orthorhombic FeCo10B3 in Cmc21, no. 36 by r²SCAN → bulk modulus 225 GPa